{"formula": "Sn2GeSTe2", "sg": "P3m1", "xc": "GGA-PBE", "calculated energy band gap [eV]": 0.2}
{"formula": "TaNbN", "sg": "Cm", "xc": "GGA-PBEsol", "V/N [Å³ per atom]": 13}